Compound & Space group & Theory & Formation energy per atom [eV per atom] & measured \\
\hline
marcasite FeS2 & Pnnm & r2SCAN+rVV10 & -0.57 & formation enthalpy = -169.4 kJ/mol (marcasite, 298 K) \\